Task: estimate the r2SCAN result for HfPt5Ge (P4/mmm).
Answer: mean interband ε″ (800–2500 nm) 15